With r2SCAN, we obtain for triclinic C7H5Cl2NO2 (P-1, No. 2) a calculated band gap of 2.82 eV.